PtCoO2 delafossite, +2.4% (0001) biaxial strain; DFT-r2SCAN; lowest optical-branch frequency at the BZ center (negative for an imaginary mode): 162.3 cm^-1